DFT results

At the r2SCAN+rVV10 level, AuNi2Zn (No. 119) shows a mean atomic volume of 13 Å³/atom.
According to LDA, Ca2ZrSnN4 (No. 10) (P = 4 GPa) has a mean atomic volume of 12 Å³/atom.
According to PBEsol, VMnAl (No. 107) has a mean atomic volume of 12 Å³/atom.
According to PBEsol+DMFT, Ta2NiIrPt2Zn2 (No. 21) ((001) plane strained biaxially by +0.8%) has a theoretical band gap Eg of 0.0 eV.
According to PET-OMAD-S (machine-learned potential), SrCaZnAs2 (Cmc21) has a min. optical phonon freq. at Γ (imag. as negative) of 77.46 cm-1.
At the HSE06 level, LaZn3 (No. 194) shows a density of states within about 0.2 eV of the Fermi energy of 0.562 states/eV per atom.
According to r2SCAN+rVV10, Ni2Pd7 (No. 69) has a magnetization M of 0.5 μB per atom.
At the MACE-MPA-0 (machine-learned potential) level, Ta2TiAl9 (No. 69) shows a min. optical phonon freq. at Γ (imag. as negative) of 88.12 cm-1.
At the MACE-MPA-0 (machine-learned potential) level, Y2NiSi (Amm2) (on the lattice of Y2IrSi) (remark: without LO-TO splitting) shows a highest-frequency Γ mode without LO–TO splitting of 257 cm-1.
At the PBEsol level, LuAl2N3 (No. 44) shows an effective mass of electrons of 0.46 m0.
At the ωB97X level, SrSc2HfO6 (No. 164) shows a theoretical Eg (direct) of 9.998 eV.
At the PBEsol level, CsKPbF6 (No. 156) shows a mean atomic volume of 18 Å³/atom.
According to r²SCAN, CoNiSn4 (No. 166) has an enthalpy of formation of -0.1 eV atom⁻¹.
At the HSE12 level, YAgGa2Al (No. 22) shows a theoretical band gap Eg of 0.0 eV.
At the r²SCAN level, ScPO4 (No. 13) shows a min. optical phonon freq. at Γ (imag. as negative) of 161.4 cm-1, an average electronic part of the relative permittivity of 4.105 and a directionally averaged long-wavelength refractive index of 2.026.
At the MS-B86bl level, Cd2HgMgTe4 (No. 25) shows a hole effective mass (harmonic mean over directions) of 0.180 m0.